Simulation summary

r²SCAN+SOC gives a neutral C interstitial in TaIr7 in Fm-3m (32-atom cell) a density of states within about 0.4 eV of the Fermi level of 0.670 states/eV per atom.